| Crystal | Symmetry | Case | Functional | Remark | Result | experimental value |
|---|---|---|---|---|---|---|
| trigonal Ge3N4 | P31c, #159 | neutral N vacancy (site 3 of 4), 28-atom cell | GGA-PBEsol | doubtful | total spin magnetic moment of the cell 0.497 μB | - |
| CoCu | P-6m2 | (11-20) surface, 8.6 Å film | PW91 | doubtful | degree of spin polarisation around EF -68.40 % | - |
| orthorhombic FePt2Ni | Pmmm, #47 | - | DFT-LDA | - | D(E) averaged from about 0.2 eV below to about 0.2 eV above EF 1.218 states/eV per atom; mean magnitude of the group velocity on the Fermi surface 2.984 10⁵ m/s; degree of spin polarisation around EF -9.16 %; highest spin moment of any atom 2.821 μB | - |
| Zr2GaSb | Amm2 | (010) surface, 5.8 Å film | GGA-PBEsol | - | work function Φ 3.86 eV | - |
| rhombohedral Bi2Te3 | R-3m, #166 | two-dimensional crystal, 1 layer | HSE | - | calculated Eg (direct) 1.833 eV | bulk Bi2Te3 (R-3m): smallest direct gap 0.18 eV |
| Hf2ZrS2Se4 | - | two-dimensional crystal | r²SCAN | - | valence band maximum below the vacuum level 6.05 eV | - |
| rhombohedral MoSTe | R3m, #160 | two-dimensional crystal, 1 layer | HSE | - | calculated Eg (direct) 1.882 eV | - |
| Cs2AgCrCl6 | P-3m1 | neutral Cs interstitial, 30-atom cell | HSE | - | calculated maximum gap around the Fermi energy 2.693 eV; calculated E_LUMO − E_HOMO 2.693 eV; total spin magnetic moment of the cell 10 μB; highest spin moment of any atom 3.698 μB | - |
| tetragonal MnFe2Ni | P4/mmm, #123 | (110) slab, 3.4 Å film | GGA-PBEsol | doubtful: it includes the strain energy of another functional's geometry | surface energy γ 2.98 J/m^2 | - |
| FeNiB | - | (010) film, about 8 Å thick ({100} on the underlying tetragonal axes), with Mn for the outermost Fe | GGA-PBEsol | - | work function Φ 3.91 eV | - |
| monoclinic ordered NaBiS1.5Te0.5 | Cm, #8 | (010) slab, 4.2 Å film | DFT-LDA | - | valence band maximum below the vacuum level 5.07 eV | - |
| orthorhombic HInO2 | Pmn21, #31 | (100) slab, 4.9 Å film | GGA-PBEsol | - | valence band maximum below the vacuum level 6.12 eV | - |
| Sn2SSe3 | P21/m | sheet, 1 layer | RPBE+D3 | - | electron affinity (EA) 4.84 eV | - |
| Nb2WMo2 | Fmm2 | - | SCAN | - | D(E) averaged from about 0.4 eV below to about 0.4 eV above EF 0.597 states/eV per atom | - |
| orthorhombic HfZrNb3CN4 | Imm2, #44 | - | GGA-PBE | - | formation energy per atom -1.19 eV/atom | - |
| tetragonal RuNiAgAl2 | I4mm, #107 | Pt on the Ag site, 1 in 5 | PET-OMat-S (machine-learned potential) | - | substitutional energy -1.10 eV | - |